Computed values

Formula & Symmetry & Case & Method & Remark & Result \\
\hline
α-quartz SiO$_2$ & P3$_2$21 & C-for-O substitution next to a Ga-for-Si substitution, charge 0, spin 1/2, about C1 symmetry, nucleus: O with 2 Si at 1.61 Å, 2.8 Å from the atom with the most spin & r2SCAN on HSE06 geometries & in a test radical the isotropic part was over 25% off the all-electron value & a$_{iso}$(¹⁷O) -4.94 MHz; axial component of the ¹⁷O hyperfine tensor, (A∥ − A$_{iso}$)/2 -2.87 MHz \\
monoclinic HfO$_2$ & - & Fe interstitial, charge +3, spin 3/2, about Ci symmetry, nucleus: O with 3 Hf at 2.07 to 2.08 Å, 3.63 Å from the atom with the most spin, mean of 2 alike & DD-PBE0 on HSE06 geometries & - & a$_{iso}$(¹⁷O) -0.51 MHz; axial component of the ¹⁷O hyperfine tensor, (A∥ − A$_{iso}$)/2 -0.44 MHz; atomic spin population (Voronoi partitioning) 0.003 electrons \\